Simulation summary

wurtzite-phase AlN (0001) layer between two grounded N-terminated WN (0001) contacts, 8 cation planes thick, NiAs-type WN strained to fit the film, abrupt single-domain model, at the interface that the polarization points toward
functional: r2SCAN+rVV10
remark: not checked against measurements; an electrode reconstructed
Al(film)–N(electrode) contacts per unit interface area: 12.0 per nm²
length of the shortest contact between aluminum in the film and nitrogen in the electrode: 1.92 Å
average contact length d_avg from aluminum in the film to nitrogen in the electrode: 2.01 Å
Al(film)–W(electrode) contacts per unit interface area: 10.3 per nm²
length of the shortest contact between aluminum in the film and tungsten in the electrode: 3.13 Å
average contact length d_avg from aluminum in the film to tungsten in the electrode: 3.24 Å

gaseous SiPhCl2⁺, singlet, cation of: dichloro(phenyl)silicon
functional: ωB97X-D3(BJ)
Si Hirshfeld charge: 0.59 e
Hirshfeld charge on the phenyl ligand: 0.27 e
charge on each chlorine atom by Hirshfeld partitioning: 0.07 e

alpha-Si3N4 [P31c], C on Si's site, on the 6c site with 4 N neighbours at a mean 1.74 Å
functional: r2SCAN with HSE06 band edges
remark: the host's gap may be too narrow
(0/−1) acceptor level above the valence band: 4.40 eV
(0/−1) acceptor level below the conduction band: 1.73 eV
(−1/−2) double acceptor level above the valence band: 4.93 eV
(−1/−2) double acceptor level below the conduction band: 1.20 eV

reaction [TiO(H2O)5]²⁺ + C2H5NO2 ⇌ [TiO(C2H5NO2)(H2O)4]²⁺ + H2O in aqueous solution, ligand, in any protonation state: glycinate
functional: ωB97M-V/SMD//B3LYP-D4 with no outer waters
remark: not checked against measurements, and ωB97M-V/SMD's mean absolute error on binding constants is 8.1 log units
log K at 25 °C: 4.3
standard Gibbs free energy change for the reaction at 25 °C: -24.3 kJ mol⁻¹

gaseous Hf(NMe2)2, name: bis(dimethylamido)hafnium
functional: ωB97M-V//ωB97X-D3(BJ)
weight of Hf-centered 6s orbitals in the vertical-ionization hole orbital: 59 %
weight of Hf-centered 5d orbitals in the vertical-ionization hole orbital: 33 %
contribution from outside the free atoms' occupied shells to the orbital emptied by vertical ionisation: 4 %
rms radius of the hole orbital for vertical ionization: 1.9 Å

C solute at the Σ13(510)[001] symmetric tilt grain boundary of fcc Cu, areal solute density 1.02 atoms/nm²
functional: r2SCAN meta-GGA
remark: this method missed its lab check
segregation energy at the most favorable segregation site, referenced to the lowest-energy bulk Cu site (negative means segregation is favorable): -1.01 eV

a free-standing (101) film of 6 cation layers cut from tetragonal (P42/nmc) HfO2, indexed on a 3.6 × 3.6 × 5.2 Å cell, with 2 H2O taken up on each face per 45 Å² cell
functional: LDA on r2SCAN+rVV10 geometries
remark: not checked against measurements; sensitive to the arrangement of H
absolute vacuum-level difference between the two surfaces: 0.07 eV

tBuNH2 adsorbed on Ru(0001), with a full layer of H in fcc hollows, coverage 0.99 per nm², intact
functional: rev-vdW-DF2
remark: not checked against measurements
electronic adsorption energy ΔE_ads, exothermic negative: -0.50 eV

second transition state in the aqueous cleavage of the Si-N bond of Si(NH2)2-NH in the ring Si(NH2)2NH(SiH2NH)2 (a cluster model of silicon nitride) by HF2⁻, 3 further explicit waters, etchant at 1 mol/L, associative path; at this point: H transfer
functional: B3LYP-D4/C-PCM
Si–N(leaving group) distance: 1.923 Å
imaginary frequency magnitude: 809 cm^-1

wurtzite Al0.67Sc0.33N with germanium substituted on 6.25% of cation sites and a compensating cation-vacancy concentration of 2.08% of cation sites, zero external stress, single Al28Sc16Ge3N48 SQS cell, concerted ferroelectric switching via layered hexagonal geometry
functional: DFT-LDA
remark: not checked against measurements
energy barrier for polarization reversal: 64.6 meV per formula unit
energy of the switched state relative to the initial state, with the dopant sites unchanged: -0.9 meV per formula unit
P_s along c (ΔP/2): 107.5 μC cm⁻²

two-quintuple-layer α-In2Se3 slab with stacking sequence AcBbA-BcCaB and both tetrahedral sides adjoining the van der Waals gap, P = 1 GPa along the layer normal, ABC notation starting at the bottom, uppercase for anion sites
functional: r2SCAN+rVV10
remark: not checked against measurements; a layer's own planes slip at some shifts, so it may keep its form only by symmetry
VBM with respect to the top-side vacuum level (at 0.30 of the way from Γ to M): -6.724 eV
wavefunction weight on layer 1 from the bottom at the valence band edge E_v: 19 %
wavefunction weight on layer 2 from the bottom at the valence band edge E_v: 81 %
E_CBM(Γ) − E_vac (top side): -5.792 eV
layer 1 character of the conduction-band minimum (bottom layer = 1): 48 %
layer 2 character of the conduction-band minimum (bottom layer = 1): 52 %

an extra K atom in amorphous InGaZnO4, charge +1, Fermi level at mid-gap, mean over cells' lowest sites
functional: DD-PBE0 on r2SCAN geometries
remark: not checked against measurements; a learned potential made the glass
E_sol (ref. free K atom): -3.46 eV

gas-phase reaction VO(NEt2)3 → VO(NEt2)2 + NEt2
functional: PBE0-D3(BJ)
interatomic distance from vanadium to the nitrogen atom of the leaving ligand in the reactant: 1.852 Å
total Wiberg-Mayer bond index to the leaving ligand: 0.95
relaxed force constant (1/compliance constant) of the scissile bond: 332 N/m
Q_Bader(L), L = leaving ligand, reactant geometry: -0.42 e
electronic dissociation energy to unrelaxed fragments: 331 kJ mol⁻¹

3-hexyne adsorbed on bare Cu2O(111), undissociated, 0.81 molecules/nm²
functional: r2SCAN+rVV10
remark: the surface is metastable, as it has a lower form; a bond of the surface opens
electronic adsorption energy ΔE_ads, exothermic negative: -1.96 eV

Y-substituted wurtzite Al0.83Sc0.17N (8.33% cation-site substitution), 0 GPa, Al36Sc8Y4N48 quasirandom supercell, single configuration
functional: DFT-LDA
remark: the same calculation in r2SCAN+rVV10 missed its lab check
electronic dielectric constant in the basal plane: 5.22
high-frequency dielectric constant parallel to the c axis: 5.45

otherwise H-covered Si(110), reaction Ge2H6(g) → GeH3* + GeH3* (dissociative adsorption; GeH3 goes to the Si atom and GeH3 to the Ge atom) at two bonded surface atoms (bare Si and bare Ge), 1.25 nm² cell
functional: HSE06-D3(BJ)//r2SCAN+rVV10
remark: not checked against measurements; other bonds change too; the product isn't quite the equation's
energy change on going from the separated reactants to the product: -1.10 eV